DFT results

At the HISS + one-dimensional multiphonon theory with HSE06 coupling level, a vacancy–Li defect pair (V_{O}–Li_{Zn}) in monoclinic indium gallium zinc oxide (InGaZnO₄) [P2/m, #10] (cation-ordered structure, O site coordinated by 3 In + 1 Zn, average distance 2.12 Å, total magnetic moment 0 μB for q = +1 and 1 μB for q = 0, metastable configuration for q = +1) (remark: one charge is never the lowest (negative U); other routes probably dominate; near or past the s-wave limit, so it only shows fast capture; such values missed their lab check badly, and real capture can be far faster) shows a direct multiphonon capture cross-section at 300 K (electron capture at charge +1) of 2.3e-13 cm².